Calculated properties

Compound & Symmetry & Functional & Result \\
\hline
YScO3 & R-3 & DFT (r2SCAN) & elastic constant (C15) 15.3 GPa \\
Au1 Hf3 N1 & Cmcm & DFT (r2SCAN) & elastic constant (C44) 90.3 GPa; elastic constant (C55) 101 GPa; elastic constant (C66) 95.6 GPa \\
Ba3(BO3)(PO4) & P63mc & DFT (r2SCAN) & elastic constant (C11) 107 GPa; elastic constant (C12) 64.5 GPa; elastic constant (C13) 38.0 GPa; elastic constant (C33) 129 GPa; elastic constant (C44) 29.3 GPa \\
pyrite-type ZnSe2 & Pa-3 & DFT (r2SCAN) & elastic constant (C11) 90.1 GPa; elastic constant (C12) 54.7 GPa; elastic constant (C44) 43.4 GPa \\
Ba2 Bi4 In2 Sr1 & C2/m & r²SCAN+rVV10 & elastic constant (C46) 1.3 GPa \\
As4 Cu1 Mg1 Sn2 & I-4 & r²SCAN+rVV10 & elastic constant (C11) 75.5 GPa; elastic constant (C12) 54.0 GPa; elastic constant (C13) 53.8 GPa; elastic constant (C33) 79.3 GPa; elastic constant (C44) 24.5 GPa; elastic constant (C66) 25.4 GPa \\
Ga4 La3 Zn2 & C2/m & DFT (r2SCAN) & elastic constant (C44) 46.2 GPa; elastic constant (C55) 5.2 GPa; elastic constant (C66) 53.6 GPa; elastic constant (C15) -17.6 GPa; elastic constant (C25) 15.5 GPa; elastic constant (C35) -15.7 GPa \\
ordered CdTe0.875Se0.125 & F-43m & r²SCAN+rVV10 & elastic constant (C11) 54.3 GPa; elastic constant (C12) 38.5 GPa; elastic constant (C44) 19.6 GPa \\
Cu2 Fe1 Sc8 & C2/m & DFT (r2SCAN) & elastic constant (C46) 4.8 GPa \\
Ru5 W1 & P-62m & DFT (r2SCAN) & elastic constant (C11) 586 GPa; elastic constant (C12) 214 GPa; elastic constant (C13) 188 GPa; elastic constant (C33) 674 GPa; elastic constant (C44) 191 GPa \\
Cr1 P1 Zr1 & Pnma & DFT (r2SCAN) & elastic constant (C11) 290 GPa; elastic constant (C12) 105 GPa; elastic constant (C13) 59.6 GPa; elastic constant (C22) 271 GPa; elastic constant (C23) 87.3 GPa; elastic constant (C33) 267 GPa \\
LaNiAgAl5 & Imm2 & DFT (r2SCAN) & elastic constant (C44) 45.9 GPa; elastic constant (C55) 59.7 GPa; elastic constant (C66) 73.1 GPa \\
O15 S2 Sb6 & Ccc2 & DFT (r2SCAN) & elastic constant (C44) 29.0 GPa; elastic constant (C55) 22.8 GPa; elastic constant (C66) 33.8 GPa \\
hexagonal ZnIn2S4 & P63mc & r²SCAN+rVV10 & elastic constant (C11) 109 GPa; elastic constant (C12) 48.2 GPa; elastic constant (C13) 28.4 GPa; elastic constant (C33) 64.0 GPa; elastic constant (C44) 12.3 GPa \\
C16H10CdN6S2 & P-1 & r²SCAN+rVV10 & elastic constant (C11) 63.7 GPa; elastic constant (C12) 26.7 GPa; elastic constant (C13) 14.0 GPa; elastic constant (C22) 22.5 GPa; elastic constant (C23) 12.1 GPa; elastic constant (C33) 45.9 GPa \\
S6 Se2 V5 & C2/m & DFT (r2SCAN) & elastic constant (C11) 105 GPa; elastic constant (C12) 31.9 GPa; elastic constant (C13) 40.7 GPa; elastic constant (C22) 157 GPa; elastic constant (C23) 42.8 GPa; elastic constant (C33) 161 GPa \\
Al1 Co6 Sc12 & Im-3 & DFT (r2SCAN) & elastic constant (C11) 128 GPa; elastic constant (C12) 48.5 GPa; elastic constant (C44) 42.0 GPa \\
B5 Ca1 Na3 O10 & P-1 & DFT (r2SCAN) & elastic constant (C24) 12.7 GPa; elastic constant (C25) 3.3 GPa; elastic constant (C26) -2.3 GPa; elastic constant (C34) 12.0 GPa; elastic constant (C35) 19.8 GPa; elastic constant (C36) 0.7 GPa \\
Al1 B2 Co1 Fe1 & Amm2 & DFT (r2SCAN) & elastic constant (C11) 318 GPa; elastic constant (C12) 118 GPa; elastic constant (C13) 144 GPa; elastic constant (C22) 415 GPa; elastic constant (C23) 169 GPa; elastic constant (C33) 390 GPa \\
Ac1 Al3 Ca1 O7 & P21 & DFT (r2SCAN) & elastic constant (C46) 3.9 GPa \\
In1 Mo1 O4 & P-3m1 & r²SCAN+U & elastic constant (C11) 90.2 GPa; elastic constant (C12) 46.8 GPa; elastic constant (C13) 21.0 GPa; elastic constant (C33) 38.6 GPa; elastic constant (C44) 12.9 GPa; elastic constant (C14) 2.7 GPa \\
Ba8ZnIn2 & C2/m & DFT (r2SCAN) & elastic constant (C44) 11.6 GPa; elastic constant (C55) 6.6 GPa; elastic constant (C66) 12.3 GPa; elastic constant (C15) -2.1 GPa; elastic constant (C25) 0.9 GPa; elastic constant (C35) -1.2 GPa \\
Au5 Mg6 Ni1 & Cmmm & DFT (r2SCAN) & elastic constant (C44) 59.9 GPa; elastic constant (C55) 60.8 GPa; elastic constant (C66) 12.6 GPa \\
Mo1 O5 U1 & Pcca & r²SCAN+U & elastic constant (C44) 38.4 GPa; elastic constant (C55) 66.7 GPa; elastic constant (C66) 40.7 GPa \\